Calculated properties

α-cristobalite SiO2(101) with 4.9 single silanols per nm², band of the O-H stretch of weakly hydrogen-bonded OH bonded to Si (one mode per cell) at the reacting site after the step O-H* + SiH2I2 → O-SiH2I* + HI, 1.6 nm² cell by rev-vdW-DF2 (remark: such values missed their lab check in r2SCAN+rVV10; the product may have lower forms) → harmonic wavenumber 3542 cm-1